InGaZnO4 (space group No. 10), Se dopant on an O site (SeO), Ga and Zn ordered in rows, charge 0, on the O site with 1 Ga at 1.94 Å and 3 In at 2.21 to 2.23 Å, atom: Ga with 4 O at 1.90 to 1.93 Å and 1 Se at 2.30 Å, 2.3 Å from the defect by r2SCAN ΔSCF (remark: such values missed their lab check, which had only other elements) → ΔE_B(Ga 2p) relative to the perfect crystal 0.07 eV, initial-state contribution to the Ga 2p core-level shift relative to the perfect crystal 0.33 eV, final-state term of the Ga 2p CLS (referenced to the defect-free bulk) -0.26 eV